When a near-interface Si dangling bond with two C and one N back-bonds at nitrided SiO2 on 4H-SiC(11-20) (0.6 Å into the 4H-SiC from interface 1, total charge 0, reaction: Si• + H2O → Si-OH + H) is calculated with HSE (remark: one path at one site in one model; an end point may not be fully relaxed; more than one step, with one saddle converged; not checked against measurements), the ΔE_TS vs. DB⁰ + H2O(g) is 1.16 eV.
When three-coordinated Si defect (2 × Si, 1 × O neighbors) near the interface of Si(001) with Al2O3 (0.6 Å into the Si from interface 1, the upper (001) face of Si against Al2O3, total charge 0, reaction: Si• + H2O → Si-OH + H) is calculated with LC-ωPBE (remark: one path at one site in one model; the released atom ends up bonded, not free; an end point may not be fully relaxed; more than one step, with one saddle converged; not checked against measurements), the ΔE_TS vs. DB⁰ + H2O(g) is 0.52 eV.
When a Si dangling bond back-bonded to three C atoms near the Al2O3/4H-SiC(0001) interface (0.8 Å into the 4H-SiC from interface 1, the Si face, (0001), of 4H-SiC against Al2O3, total charge 0, reaction: Si• + H2O → Si-OH + H) is calculated with r²SCAN (remark: one path at one site in one model; an end point may not be fully relaxed; more than one step, with one saddle converged; not checked against measurements), the ΔE_TS vs. DB⁰ + H2O(g) is 0.09 eV.
We ran HISS on a Ga dangling bond (backed by three N) near the interface of Si3N4 on the polar faces of GaN (0.6 Å into the GaN from interface 1, the Ga face, (0001), of GaN against Si3N4, total charge 0, reaction: Ga• + H2O → Ga-OH + H) (remark: one path at one site in one model; the bonds that change differ from those named; the released atom ends up bonded, not free; not checked against measurements) and found that its ΔE_TS vs. DB⁰ + H2O(g) is 0.85 eV.
When a Ga dangling bond (backed by three N) near the interface of SiO2 on the polar faces of Al0.25Ga0.75N (0.6 Å into the Al0.25Ga0.75N from interface 1, the metal face, (0001), of Al0.25Ga0.75N against SiO2, total charge 0, reaction: Ga• + H2O → Ga-OH + H) is calculated with HISS (remark: one path at one site in one model; the released atom ends up bonded, not free; an end point may not be fully relaxed; may include a change elsewhere in the stack; more than one step, with one saddle converged; no saddle lies above both ends; not checked against measurements), the ΔE_TS vs. DB⁰ + H2O(g) is 0.41 eV.
We ran HSE on three-coordinated Ge defect (2 × Ge, 1 × O neighbors) near the interface of Ge(001) with GeO2 (0.9 Å into the Ge from interface 1, total charge 0, reaction: Ge• + H2O → Ge-OH + H) (remark: one path at one site in one model; the released atom ends up bonded, not free; an end point may not be fully relaxed; more than one step, with one saddle converged; not checked against measurements) and found that its ΔE_TS vs. DB⁰ + H2O(g) is 1.92 eV.
We ran RPBE on a Ge dangling bond with three Ge back-bonds in the near-interface region of Ge(001) covered by SiO2 (0.7 Å into the Ge from interface 1, total charge 0, reaction: Ge• + H2O → Ge-OH + H) (remark: one path at one site in one model; a route with other bond changes is lower; the released atom ends up bonded, not free; an end point may not be fully relaxed; more than one step, with one saddle converged; not checked against measurements) and found that its ΔE_TS vs. DB⁰ + H2O(g) is 2.29 eV.